{"compound": "Na3PSe3", "space_group": "P2_13", "method": "LDA", "hole conductivity effective mass (directional harmonic mean) [m_e]": 2.057}
{"compound": "moschelite (HgI)", "system": "1 GPa", "method": "r2SCAN+D3(BJ)", "hole conductivity effective mass (directional harmonic mean) [m_e]": 0.472}